DFT results

amorphous In-Ga-Zn oxide (In:Ga:Zn = 2:3:1), Zn atom (neighbours O at 1.96, 1.97 and 2.06 Å; H at 1.82 Å; nearest metal Ga at 2.97 Å; 1.82 Å from the defect) at an O vacancy with one H 2.5 Å away (charge -1; as H on metal; the missing O was bonded to 2 In, 1 Ga and 1 Zn; the metals nearest to the vacant site are In at 1.6 Å, Ga at 1.7 Å, Zn at 2.3 Å, In at 2.6 Å and In at 3.5 Å)
functional: LAK ΔSCF on r²SCAN geometries
remark: not checked against measurements; a learned potential made the glass; metals trap two of the electrons, and in HSE06 such forms are almost never as stable as charge +1; without the cell's charged background, about 0.2 eV higher per unit of positive charge
XPS chemical shift ΔEb of the Zn 2p level relative to its mean in the defect-free film: 0.29 eV

amorphous In-Zn oxide (In:Zn = 1:2), Zn atom (with a share of the trapped electrons; neighbours O at 1.87, 1.89 and 1.89 Å; nearest metal Zn at 2.91 Å; 2.4 Å from the defect) at an O vacancy (charge 0; the missing O was bonded to 2 In and 2 Zn; nearest metals In at 1.5 Å, Zn at 1.9 Å, Zn at 2.4 Å, In at 2.5 Å and Zn at 2.9 Å)
functional: r²SCAN ΔSCF
remark: not checked against measurements; a learned potential made the glass; includes a lasting rearrangement of the glass
XPS chemical shift ΔEb of the Zn 2p level relative to its mean in the defect-free film: 0.19 eV

amorphous In-Ga-Zn oxide (In:Ga:Zn = 1:3:2), Zn atom (neighbours O at 1.93, 1.94 and 2.13 Å; H at 1.68 Å; nearest metal Ga at 2.98 Å; 1.68 Å from the defect) at an O vacancy holding one H (charge +1; as H on metal; the missing O was bonded to 2 In, 1 Ga and 1 Zn; nearest metals In at 2.0 Å, Zn at 2.1 Å, In at 2.4 Å, Ga at 3.0 Å and Ga at 3.3 Å)
functional: HSE06 ΔSCF on r²SCAN geometries
remark: not checked against measurements; a learned potential made the glass; without the cell's charged background, about 0.2 eV higher per unit of positive charge
XPS chemical shift ΔEb of the Zn 2p level relative to its mean in the defect-free film: 0.35 eV

cubic zinc selenide, H interstitial, charge -1, atom: Zn with 1 H at 1.75 Å, 4 Se at 2.46 to 2.90 Å and 1 Zn at 2.95 Å, 1.8 Å from the defect
functional: r²SCAN ΔSCF
remark: such values missed their lab check, which had only other elements
change in zinc 2p binding energy from its perfect-crystal value: -0.75 eV
initial-state contribution to the Zn 2p core-level shift relative to the perfect crystal: -0.74 eV
final-state contribution to the Zn 2p core-level shift relative to the perfect crystal: -0.01 eV

a-In–Ga–Zn–O with cation ratio In:Ga:Zn = 1:1:2, metal with a share of the trapped electrons at an O vacancy holding one H (charge -1; with two electrons trapped on metals)
functional: r²SCAN ΔSCF
remark: not checked against measurements; a learned potential made the glass; without the cell's charged background, about 0.2 eV higher per unit of positive charge; most sites may ionize in a larger cell; some sites include a lasting rearrangement of the glass; most sites are probably less stable than at charge +1
Zn 2p binding energy minus its mean value in the defect-free film (averaged over 14 Zn sites): -0.02 eV
ΔEB(Zn 2p) relative to the Zn average in the defect-free film (minimum of 14 Zn sites): -0.43 eV
ΔBE(Zn 2p) relative to the Zn mean in the defect-free film (max of 14 Zn sites): 0.64 eV

amorphous Ga-Zn-O with Ga:Zn = 1:5, Zn atom (neighbours O at 1.90, 1.95 and 2.09 Å; H at 1.64 Å; nearest metal Zn at 2.92 Å; 1.64 Å from the defect) at an O vacancy holding one H (charge +1; as H on metal; the missing O was bonded to 5 Zn; nearest metals Zn at 1.9 Å, Zn at 2.3 Å, Zn at 2.3 Å, Zn at 2.4 Å and Zn at 2.7 Å)
functional: r²SCAN ΔSCF
remark: not checked against measurements; a learned potential made the glass; without the cell's charged background, about 0.2 eV higher per unit of positive charge
XPS chemical shift ΔEb of the Zn 2p level relative to its mean in the defect-free film: 0.18 eV

amorphous Ga-Zn-O with Ga:Zn = 2:1, Zn atom (with a share of the trapped electrons; neighbours O at 2.06, 2.09 and 2.10 Å; nearest metal Ga at 2.41 Å; 1.31 Å from the defect) at an O vacancy (charge 0; the missing O was bonded to 2 Ga and 1 Zn; nearest metals Zn at 1.3 Å, Ga at 1.6 Å, Ga at 2.8 Å, Ga at 3.2 Å and Ga at 3.5 Å)
functional: HSE06 ΔSCF on r²SCAN geometries
remark: not checked against measurements; a learned potential made the glass; includes a lasting rearrangement of the glass
XPS chemical shift ΔEb of the Zn 2p level relative to its mean in the defect-free film: 0.59 eV

amorphous In-Zn-O with In:Zn = 1:5, Zn atom (neighbours O at 1.94, 1.95, 1.98 and 2.08 Å; nearest metal Zn at 2.69 Å), defect-free quenched configuration #3
functional: HSE06 ΔSCF on r²SCAN geometries
remark: not checked against measurements; a learned potential made the glass
XPS chemical shift ΔEb of the Zn 2p level relative to its mean in the defect-free film: 0.15 eV

amorphous Ga-Zn-O with Ga:Zn = 1:2, Zn atom (neighbours O at 1.91, 1.98 and 2.08 Å; H at 1.63 Å; nearest metal Zn at 2.73 Å; 1.63 Å from the defect) at interstitial H (charge -1; as H on metal; nearest metals Zn at 1.6 Å, Zn at 1.7 Å, Zn at 2.0 Å, Zn at 2.7 Å and Zn at 3.4 Å)
functional: HSE06 ΔSCF on r²SCAN geometries
remark: not checked against measurements; a learned potential made the glass; usually not the lowest form at this charge; without the cell's charged background, about 0.2 eV higher per unit of positive charge
XPS chemical shift ΔEb of the Zn 2p level relative to its mean in the defect-free film: -0.04 eV

amorphous Ga-Zn oxide (Ga:Zn = 1:1), Zn atom (with a share of the trapped electrons; neighbours O at 1.91 and 1.99 Å; nearest metal Ga at 2.35 Å; 4.66 Å from the defect) at interstitial H (charge -1; as a hydroxyl; nearest metals Ga at 2.5 Å, Zn at 2.6 Å, Zn at 2.7 Å, Ga at 2.7 Å and Ga at 3.6 Å)
functional: HSE06 ΔSCF on r²SCAN geometries
remark: not checked against measurements; a learned potential made the glass; metals trap two of the electrons; includes a lasting rearrangement of the glass; without the cell's charged background, about 0.2 eV higher per unit of positive charge
XPS chemical shift ΔEb of the Zn 2p level relative to its mean in the defect-free film: 0.06 eV

amorphous In-Zn-O with In:Zn = 1:3, Zn atom (neighbours O at 1.91, 1.98 and 2.06 Å; H at 1.65 Å; nearest metal Zn at 2.69 Å; 1.65 Å from the defect) at an O vacancy holding one H (charge +1; as H on metal; the missing O was bonded to 1 In and 3 Zn; nearest metals Zn at 2.0 Å, Zn at 2.1 Å, In at 2.4 Å, Zn at 2.8 Å and Zn at 3.4 Å)
functional: LAK ΔSCF on r²SCAN geometries
remark: not checked against measurements; a learned potential made the glass; without the cell's charged background, about 0.2 eV higher per unit of positive charge
XPS chemical shift ΔEb of the Zn 2p level relative to its mean in the defect-free film: 0.49 eV

amorphous In-Ga-Zn oxide (In:Ga:Zn = 2:1:3), Zn atom (neighbours O at 1.93, 1.94, 1.98 and 2.43 Å; nearest metal Zn at 2.92 Å; 3.85 Å from the defect) at an O vacancy (charge +2; the missing O was bonded to 3 In and 1 Zn; nearest metals Zn at 2.1 Å, In at 2.2 Å, In at 2.4 Å, In at 2.6 Å and In at 3.5 Å)
functional: r²SCAN ΔSCF
remark: not checked against measurements; a learned potential made the glass; includes a lasting rearrangement of the glass; without the cell's charged background, about 0.2 eV higher per unit of positive charge
XPS chemical shift ΔEb of the Zn 2p level relative to its mean in the defect-free film: 0.37 eV

amorphous Ga-Zn oxide (Ga:Zn = 5:1), Zn atom (neighbours O at 1.92, 1.95, 1.98 and 2.04 Å; nearest metal Ga at 2.90 Å), defect-free, quenched sample 7
functional: LAK ΔSCF on r²SCAN geometries
remark: not checked against measurements; a learned potential made the glass
XPS chemical shift ΔEb of the Zn 2p level relative to its mean in the defect-free film: 0.12 eV

amorphous In-Zn-O with In:Zn = 5:1, Zn atom (neighbours O at 1.96, 2.03, 2.12 and 2.34 Å; H at 1.72 Å; nearest metal Zn at 2.85 Å; 1.72 Å from the defect) at an O vacancy holding two H (charge 0; as two H on metals; the missing O was bonded to 2 In and 1 Zn; nearest metals Zn at 1.9 Å, In at 2.2 Å, In at 2.4 Å, Zn at 3.2 Å and In at 3.4 Å)
functional: LAK ΔSCF on r²SCAN geometries
remark: not checked against measurements; a learned potential made the glass; the structure isn't a minimum in HSE06
XPS chemical shift ΔEb of the Zn 2p level relative to its mean in the defect-free film: 0.54 eV

amorphous In-Zn-O with In:Zn = 1:1, Zn atom (with a share of the trapped electrons; neighbours O at 1.95, 1.98 and 2.05 Å; nearest metal In at 2.64 Å; 1.61 Å from the defect) at an O vacancy (charge 0; the missing O was bonded to 3 In and 1 Zn; nearest metals Zn at 1.6 Å, In at 2.0 Å, In at 2.0 Å, In at 2.9 Å and In at 3.1 Å)
functional: LAK ΔSCF on r²SCAN geometries
remark: not checked against measurements; a learned potential made the glass
XPS chemical shift ΔEb of the Zn 2p level relative to its mean in the defect-free film: 0.27 eV

zinc blende gallium arsenide [F-43m], complex of Zn incorporated on the Ga sublattice and the H interstitial, charge 0, atom: Zn with 1 H at 1.87 Å and 3 As at 2.38 to 2.39 Å, part of the defect
functional: HSE06 ΔSCF on r²SCAN geometries
remark: such values missed their lab check, which had only other elements; one k-point can split like atoms by about 0.3 eV
Zn 2p core-level binding energy shift relative to substitutional Zn on the Ga site in charge state -1: 0.78 eV

a-In–Ga–Zn–O with cation ratio In:Ga:Zn = 1:1:4, Zn atom (neighbours O at 1.97, 2.01 and 2.01 Å; H at 1.65 Å; nearest metal Zn at 2.57 Å; 1.65 Å from the defect) at an O vacancy holding one H (charge +1; as H on metal; the missing O was bonded to 1 In and 2 Zn; nearest metals Zn at 1.7 Å, Zn at 1.7 Å, Zn at 2.8 Å, In at 3.0 Å and In at 3.3 Å)
functional: r²SCAN ΔSCF
remark: not checked against measurements; a learned potential made the glass; includes a lasting rearrangement of the glass; without the cell's charged background, about 0.2 eV higher per unit of positive charge
XPS chemical shift ΔEb of the Zn 2p level relative to its mean in the defect-free film: 0.23 eV

a-In–Ga–Zn–O with cation ratio In:Ga:Zn = 1:4:1, Zn atom (neighbours O at 2.00, 2.01, 2.03, 2.08 and 2.31 Å; nearest metal Zn at 2.88 Å), defect-free quenched configuration #3
functional: HSE06 ΔSCF on r²SCAN geometries
remark: not checked against measurements; a learned potential made the glass
XPS chemical shift ΔEb of the Zn 2p level relative to its mean in the defect-free film: 0.08 eV

a-In–Ga–Zn–O with cation ratio In:Ga:Zn = 2:1:2, Zn atom (neighbours O at 1.90, 1.95, 2.00 and 2.02 Å; nearest metal Zn at 3.06 Å; 2.7 Å from the defect) at an O vacancy (charge +2; the missing O was bonded to 1 In, 1 Ga and 1 Zn; nearest metals Zn at 2.7 Å, Zn at 2.7 Å, Ga at 2.8 Å, In at 3.1 Å and Ga at 3.6 Å)
functional: LAK ΔSCF on r²SCAN geometries
remark: not checked against measurements; a learned potential made the glass; includes a lasting rearrangement of the glass; without the cell's charged background, about 0.2 eV higher per unit of positive charge
XPS chemical shift ΔEb of the Zn 2p level relative to its mean in the defect-free film: -0.04 eV

low-density a-InGaZnO4 (ρ = 5.24 g/cm³), Zn atom (neighbours O at 1.84, 1.90, 2.04 and 2.16 Å; nearest metal In at 3.00 Å; 3.02 Å from the defect) at interstitial H (charge +1; as a hydroxyl; nearest metals Zn at 2.5 Å, In at 2.7 Å, Zn at 3.0 Å, Zn at 3.1 Å and Ga at 3.4 Å)
functional: r²SCAN ΔSCF
remark: not checked against measurements; a learned potential made the glass; includes a lasting rearrangement of the glass; without the cell's charged background, about 0.2 eV higher per unit of positive charge
XPS chemical shift ΔEb of the Zn 2p level relative to its mean in the defect-free film: -0.16 eV

a-In–Ga–Zn–O with cation ratio In:Ga:Zn = 1:3:6, Zn atom (neighbours O at 1.97, 1.98, 2.07, 2.23 and 2.29 Å; nearest metal Zn at 2.88 Å; 2.5 Å from the defect) at interstitial H (charge +1; as a hydroxyl; nearest metals Zn at 2.3 Å, Zn at 2.4 Å, Zn at 2.5 Å, Ga at 2.8 Å and Zn at 2.8 Å)
functional: r²SCAN ΔSCF
remark: not checked against measurements; a learned potential made the glass; without the cell's charged background, about 0.2 eV higher per unit of positive charge
XPS chemical shift ΔEb of the Zn 2p level relative to its mean in the defect-free film: 0.40 eV